Computed values

Calculations on aqueous-phase scission of the silicon–oxygen bond in Si(OSiH<sub>3</sub>)(OH)<sub>2</sub>-OSiH<sub>3</sub> (a molecular model for SiO<sub>2</sub>) by the F⁻ ion (microsolvated by 3 extra waters, 1 mol/L etchant, associative route) with LC-ωPBE-D3(BJ)/SMD//B3LYP-D4 (remark: this method missed its lab check; the change with temperature is unreliable) yield a log10 of the pseudo-first-order Eyring rate constant per bond in s⁻¹ at 80 °C and 1 mol/L etchant of -0.5.
Calculations on a Zn atom (bonded to 4 O at 1.95 to 2.07 Å) in amorphous phase of In-Ga-Zn-O with 3:1:2 cation stoichiometry (sample 7, generated by quenching, no defect introduced) with LAK on r2SCAN geometries (remark: such values missed their lab check; a learned potential made the glass) yield a ⁶⁷Zn C_Q of -14.7 MHz.
With rev-vdW-DF2, we obtain for the elementary step CH<sub>3</sub>CHNCH<sub>3</sub>* → CH<sub>3</sub>CNCH<sub>3</sub>* + H* on the Si-terminated (011) surface of IrSi (axes b < a < c) (remark: not checked against measurements) a reaction energy at infinite separation of the adsorbed species of -0.36 eV.
Calculations on the reaction HI* + O* → OH* + I* on Mo(321) with harmonic transition-state theory on rev-vdW-DF2 (remark: this method missed its lab check on barriers) yield a log10 of the forward rate constant in s⁻¹ at 200 °C, per site at unit coverages of 12.3, a log10 of the forward rate constant in s⁻¹ at 300 °C, per site at unit coverages of 12.4, a log10 of the forward rate constant in s⁻¹ at 400 °C, per site at unit coverages of 12.4 and a log₁₀(k_−1/s⁻¹), reverse step, per site with θ = 1 for each reacting adsorbate, T = 300 °C of -1.3.